Simulation summary

| compound | space group | functional | cell volume per atom [Å^3/atom] |
|---|---|---|---|
| CaMg14NiO16 | Pmmm | r2SCAN+U | 9.6 |
| Hf3SiO8 | C2 | HSE | 10.6 |